Simulation summary

r2SCAN+rVV10 predicts that Th$_{2}$CI$_{2}$ (P$\bar{3}$m1, No. 164) has a computed band gap of 0.00 eV.
DFT (r2SCAN) gives Pd$_{3}$Ge (Pnma, No. 62) a net magnetic moment of 0.00 μB/atom.
r2SCAN+rVV10 predicts that Rh3Tl2S2 (R-3m) has a net magnetic moment of 0.00 μB/atom.
r2SCAN+U predicts that NiMnF4 (C2/c) has a largest atomic moment of 4.29 μB, a magnetisation of 0.51 T and a lead of parallel spins over the best other order of -17 meV per magnetic atom.